{"formula": "Mo(HF)(NH)F2 bound to the (001) face of β-Mo2N terminated by both molybdenum and nitrogen", "xc": "rev-vdW-DF2", "remark": "some starts fell apart, so it may be short-lived", "net Bader charge on the adsorbate [e]": -0.89, "work function change on adsorption (one adsorbate per 1.08 nm²) [eV]": 0.46, "highest harmonic wavenumber of the adsorbate [cm-1]": 3367}
{"formula": "CH(ads) on Zn-precovered Rh(111) with an Zn areal density of 15.9 × 10^14 cm⁻²", "case": "simulation cell of 1.01 nm² in the surface plane", "xc": "rev-vdW-DF2", "net Bader charge on the adsorbate [e]": -0.80, "work function change on adsorption [eV]": 0.02, "highest harmonic wavenumber of the adsorbate [cm-1]": 3042}
{"formula": "AsH3 on amorphous SiO2 with 4.1 OH/nm²", "case": "molecularly adsorbed at 0.69 per nm²", "xc": "r2SCAN+rVV10", "remark": "one small patch, and a learned potential made the glass; the surface is metastable, as it has a lower form", "net Bader charge on the adsorbate [e]": 0.06, "vacuum level shift on adsorption [eV]": -0.03}
{"formula": "BuSH adsorbed on Ir(111), with a quarter layer of O in fcc hollows (2×2)", "case": "coverage 0.98 per nm², intact", "xc": "r2SCAN+rVV10", "net Bader charge on the adsorbate [e]": 0.29, "work function change on adsorption [eV]": -1.13}
{"formula": "ZnEt2 adsorbed on AlN(0001), with NH2 on three in four of the top Al atoms and NH3 on the rest", "case": "coverage 1.00 per nm², intact", "xc": "r2SCAN+rVV10", "remark": "the slab has an unscreened polarization field", "net Bader charge on the adsorbate [e]": -0.03, "vacuum level shift on adsorption [eV]": 0.30}
{"formula": "Ru(C2H5)(CO)_ads on ruthenium (0001)", "xc": "rev-vdW-DF2", "remark": "some starts fell apart, so it may be short-lived", "net Bader charge on the adsorbate [e]": -0.38, "work function change on adsorption (one adsorbate per 1.02 nm²) [eV]": -0.85, "highest harmonic wavenumber of the adsorbate [cm-1]": 3073}
{"formula": "MoOCl4 adsorbed on monolayer MoS2 (freestanding)", "case": "molecularly adsorbed at 0.72 per nm²", "xc": "r2SCAN+rVV10", "remark": "the gap nearly closes, so it's sensitive to the cell and method", "net Bader charge on the adsorbate [e]": -0.03, "vacuum level shift on adsorption [eV]": 0.10}
{"formula": "Al(CH3)Cl_ads on tungsten (110)", "xc": "rev-vdW-DF2", "remark": "a bond is so stretched that an adsorbate may be little more than its pieces; some starts fell apart, so it may be short-lived", "net Bader charge on the adsorbate [e]": 0.04, "work function change on adsorption (one adsorbate per 1.14 nm²) [eV]": -0.33, "highest harmonic wavenumber of the adsorbate [cm-1]": 3022}
{"formula": "Ni(tmeda)Cl2 adsorbed on Ni/Si-terminated NiSi(111) precovered with 2.6 H per nm²", "case": "1.54 nm² cell, tmeda: tetramethylethylenediamine", "xc": "rev-vdW-DF2", "remark": "an adsorbed state may be short-lived", "net Bader charge on the adsorbate [e]": -0.56, "work function change on adsorption [eV]": -1.55, "highest harmonic wavenumber of the adsorbate [cm-1]": 3056}
{"formula": "Mo(C6H6)(ads) on O-precovered Mo(110) with an O areal density of 8.0 × 10^14 cm⁻²", "case": "simulation cell of 1.12 nm² in the surface plane", "xc": "rev-vdW-DF2", "net Bader charge on the adsorbate [e]": 0.57, "work function change on adsorption [eV]": -1.12, "highest harmonic wavenumber of the adsorbate [cm-1]": 3128}
{"formula": "InMe3 adsorbed on 4H-SiC(0001), with one H on each top Si atom", "case": "molecularly adsorbed at 1.02 per nm²", "xc": "r2SCAN+rVV10", "net Bader charge on the adsorbate [e]": -0.02, "vacuum level shift on adsorption [eV]": 0.15}
{"formula": "InEt3 adsorbed on bare β-Ga2O3(010)", "case": "coverage 0.73 per nm², intact", "xc": "r2SCAN+rVV10", "remark": "partly dissociated, with a bond stretched by over 18%; the surface is metastable, as it has a lower form; at best metastable, as a reacted form is lower in r2SCAN+rVV10; a bond of the surface opens", "net Bader charge on the adsorbate [e]": 0.35, "vacuum level shift on adsorption [eV]": -0.85}
{"formula": "NF3 adsorbed on bare α-Al2O3(0001)", "case": "coverage 0.73 per nm², intact", "xc": "r2SCAN+rVV10", "remark": "at best metastable, as a reacted form is lower in r2SCAN+rVV10", "net Bader charge on the adsorbate [e]": -0.01, "vacuum level shift on adsorption [eV]": -0.30}
{"formula": "adsorbed TaF5 on clean CoSi2(111) with a Si–Co–Si triple layer as the outermost layer", "case": "molecularly adsorbed at 0.91 per nm²", "xc": "r2SCAN+rVV10", "remark": "partly dissociated, with a bond stretched by over 18%", "net Bader charge on the adsorbate [e]": -1.00, "work function change on adsorption [eV]": 0.13}
{"formula": "adsorbed SiCl4 on the clean (001) face of tetragonal W2N (isostructural with β-Mo2N)", "case": "molecularly adsorbed at 0.68 per nm²", "xc": "r2SCAN+rVV10", "remark": "the surface is metastable, as it has a lower form; at best metastable, as a reacted form is lower in r2SCAN+rVV10; a bond of the surface opens", "net Bader charge on the adsorbate [e]": 0.04, "work function change on adsorption [eV]": 0.14}
{"formula": "CH2C on a ScSi(010) surface terminated by both Sc and Si atoms (indexed with c < a < b)", "xc": "rev-vdW-DF2", "net Bader charge on the adsorbate [e]": -2.03, "work function change on adsorption (one adsorbate per 1.16 nm²) [eV]": 0.20, "highest harmonic wavenumber of the adsorbate [cm-1]": 2897}
{"formula": "Zr(NEtMe)4 adsorbed on Si(100)-(2×1), with one Cl on each dimer atom", "case": "coverage 0.42 per nm², intact", "xc": "r2SCAN+rVV10", "remark": "the gap nearly closes, so it's sensitive to the cell and method", "net Bader charge on the adsorbate [e]": 0.04, "vacuum level shift on adsorption [eV]": -0.04}
{"formula": "GaEt3 adsorbed on bare Ge(100), with buckled dimers (p(2×2))", "case": "molecularly adsorbed at 0.78 per nm²", "xc": "r2SCAN+rVV10", "remark": "at best metastable, as a reacted form is lower in r2SCAN+rVV10", "net Bader charge on the adsorbate [e]": -0.07, "vacuum level shift on adsorption [eV]": -0.12}
{"formula": "Ni(cyclo[CCHCHCHCH])Cp adsorbed on Si-terminated NiSi2(111)", "xc": "rev-vdW-DF2", "net Bader charge on the adsorbate [e]": -1.40, "work function change on adsorption (one adsorbate per 1.54 nm²) [eV]": -0.26, "highest harmonic wavenumber of the adsorbate [cm-1]": 3131}
{"formula": "Ru(cyclo[C(CHCH3)CHCHCHCH])(EtCp) adsorbed on Ru/Si-terminated CsCl-type RuSi(110)", "xc": "rev-vdW-DF2", "net Bader charge on the adsorbate [e]": -0.45, "work function change on adsorption (one adsorbate per 1.7 nm²) [eV]": -1.01, "highest harmonic wavenumber of the adsorbate [cm-1]": 3149}
{"formula": "atomic Cl adsorbed on bare tetragonal SrTiO3(001), SrO-ended", "case": "at an adsorbate coverage of 0.83 per square nanometre", "xc": "r2SCAN+rVV10", "remark": "the real surface's reconstruction is left out", "net Bader charge on the adsorbate [e]": -0.73, "vacuum level shift on adsorption [eV]": 0.99, "magnitude of the adsorbate's Hirshfeld spin moment [μB]": 0.17}
{"formula": "Cl2 on a β-Si3N4(0001) substrate with OH and NH areal densities of 6.0 and 6.0 nm⁻², respectively", "case": "molecularly adsorbed at 0.67 per nm²", "xc": "r2SCAN+rVV10", "remark": "the surface is metastable, as it has a lower form", "net Bader charge on the adsorbate [e]": -0.01, "vacuum level shift on adsorption [eV]": -0.05}
{"formula": "CH3CCH2 adsorbed on Si/Ti-terminated C54-TiSi2(131) (axes a < b < c)", "xc": "rev-vdW-DF2", "net Bader charge on the adsorbate [e]": -1.61, "work function change on adsorption (one adsorbate per 1.11 nm²) [eV]": -0.33, "highest harmonic wavenumber of the adsorbate [cm-1]": 2986}
{"formula": "EtI adsorbed on amorphous HfO2 with 6.7 OH per nm²", "case": "molecularly adsorbed at 0.84 per nm²", "xc": "r2SCAN+rVV10", "remark": "one small patch, and a learned potential made the glass", "net Bader charge on the adsorbate [e]": 0.03, "vacuum level shift on adsorption [eV]": -0.15}
{"formula": "CHCHCHCH adsorbed on Al-terminated θ-CuAl2(001)", "xc": "rev-vdW-DF2", "net Bader charge on the adsorbate [e]": -2.82, "work function change on adsorption (one adsorbate per 1.46 nm²) [eV]": -0.10, "highest harmonic wavenumber of the adsorbate [cm-1]": 2971}
{"formula": "Al(CH3CH(CH2)CH3) adsorbed on Al-terminated Al3Ti(110)", "xc": "rev-vdW-DF2", "net Bader charge on the adsorbate [e]": -0.08, "work function change on adsorption (one adsorbate per 1.4 nm²) [eV]": -0.28, "highest harmonic wavenumber of the adsorbate [cm-1]": 3003}
{"formula": "CNH* on Al/Co-terminated CoAl(110)", "xc": "rev-vdW-DF2", "net Bader charge on the adsorbate [e]": -0.74, "work function change on adsorption (one adsorbate per 0.91 nm²) [eV]": -0.47, "highest harmonic wavenumber of the adsorbate [cm-1]": 3423}
{"formula": "SiH4 adsorbed on bare GaAs(110)", "case": "coverage 0.74 per nm², intact", "xc": "r2SCAN+rVV10", "net Bader charge on the adsorbate [e]": 0.01, "vacuum level shift on adsorption [eV]": -0.25}
{"formula": "CHCHC adsorbed on Si-terminated IrSi(011) (axes b < a < c)", "xc": "rev-vdW-DF2", "net Bader charge on the adsorbate [e]": -0.86, "work function change on adsorption (one adsorbate per 1.57 nm²) [eV]": -0.26, "highest harmonic wavenumber of the adsorbate [cm-1]": 3063}
{"formula": "TiNF2 adsorbed on N/Ti-terminated TiN(100)", "xc": "rev-vdW-DF2", "net Bader charge on the adsorbate [e]": -0.82, "work function change on adsorption (one adsorbate per 1.07 nm²) [eV]": 0.57, "highest harmonic wavenumber of the adsorbate [cm-1]": 846}
{"formula": "CCHNHC_ads on nickel (111)", "xc": "rev-vdW-DF2", "net Bader charge on the adsorbate [e]": -0.68, "work function change on adsorption (one adsorbate per 0.85 nm²) [eV]": -1.11, "highest harmonic wavenumber of the adsorbate [cm-1]": 3417}
{"formula": "SiH3(NiPr2) on bare C-type (bixbyite) Y2O3(111)", "case": "molecularly adsorbed at 0.52 per nm²", "xc": "r2SCAN+rVV10", "net Bader charge on the adsorbate [e]": 0.00, "vacuum level shift on adsorption [eV]": 0.01}